Calculated properties

The point defect Se_Ge in Ge-I (charge-neutral) was studied in HSE06 (remark: rough, as its electronic state depends on the k-points; the force constants are rough), where its stretching force constant between selenium and each of its 4 nearest germanium atoms equals 2.6 eV/Å².